Q: What does r2SCAN give for PtAl (P213) (remark: not checked against measurements)?
A: The bulk Sharvin conductance per unit area in the [111] direction at 300 K is 0.202 ×10¹⁵ S/m².

Task: estimate the PBEsol + non-self-consistent spin-orbit coupling result for Pt (Fm-3m) (remark: not checked against measurements).
Answer: bulk Sharvin conductance per unit area in the [011] direction at 300 K 1.76 ×10¹⁵ S/m²